DFT results

Calculations on the etch step (*N)2(*NH)Si(CH3) + H2O(g) → (*N)2(*NH)Si(OH) + CH4(g) (H2O replacing CH3) on β-Si3N4(0001) with 6.0 NH2 and 6.0 NH per nm² (1.50 nm² cell) with r2SCAN+rVV10 yield a length of the new silicon–oxygen bond in the reaction product of 1.64 angstrom.
With HSE06 on r2SCAN geometries, we obtain for an In atom (bonded to 5 O and 1 H; to 5 O without the defect; 2.17 Å from the defect) at interstitial H (charge -1; as H on metal; nearest metals In at 1.9 Å, In at 2.2 Å, In at 2.7 Å, In at 2.8 Å and Ga at 2.9 Å) in a-In–Ga–Zn–O with cation ratio In:Ga:Zn = 3:2:1 (remark: such values missed their lab check, which had only other elements; a learned potential made the glass; usually not the lowest form at this charge) a C_Q (e²qQ/h) of ¹¹⁵In of -198 MHz.